GeSi5 (C222, #21), under biaxial strain of +3% in the (001) plane
functional: Tersoff (force field)
total energy per atom referenced to zero strain: 15.81 meV atom⁻¹
mean in-plane normal stress in the tension-positive convention: 4.035 GPa

Ni-Zn-Al compound NiZn2Al (P63/mmc, #194)
functional: hybrid DFT (HSE06)
remark: doubtful: it includes the strain energy of another functional's geometry
formation energy from the elements: -0.30 eV/atom

UVC2 (uranium vanadium carbide) (Pnma, #62), uniaxial strain ε = +2.25% along [001]
functional: HISS
theoretical electronic band gap: 0.00 eV

InGa3AsSb3 (Amm2, #38), constrained to the InAl3AsSb3 lattice
functional: Hartree-Fock
remark: doubtful
median photon energy hν for optical transitions: 9.473 eV

Zr-Ni compound ZrNi7 (P-6m2, #187), constrained to the TaNi7 lattice
functional: DFT-PBEsol
average DOS within approximately ±0.2 eV of the Fermi level: 1.567 states/eV per atom
spin polarisation near the Fermi level: -32.55 %
maximum local spin moment: 0.203 μB

Ga7P2As3Sb2 (Cm, #8), external pressure of 2 GPa
functional: WC
average volume per atom: 23.1 A^3/atom

CoIn (Pm-3m)
functional: r2SCAN+SOC
average DOS within approximately ±0.2 eV of the Fermi level: 0.613 states/eV per atom
maximum local spin moment: 0.925 μB
maximum on-site orbital magnetic moment (absolute value): 0.039 μB

SrAg2SnS3Se (P1, #1)
functional: DFT (r2SCAN)
average volume per atom: 24.8 A^3/atom

titanium monosulfide (P-6m2, #187), external pressure of 4 GPa
functional: DFT (LDA)
theoretical electronic band gap: 0.00 eV

Ir-Co-Cu-Al compound IrCoCu2Al6 (P3m1, #156), +6.75% shear, axes [0001] and [1-100]
functional: DFT (r2SCAN)
theoretical electronic band gap: 0.00 eV

ZrVNi2Si4 (zirconium vanadium nickel silicide) (P4mm, #99)
functional: DFT (r2SCAN)
formation energy from the elements: -0.55 eV/atom

Li-Nb-Ru-Pb compound LiNbRuPb (F-43m, #216)
functional: DFT-PBEsol
electron effective mass: 0.41 m₀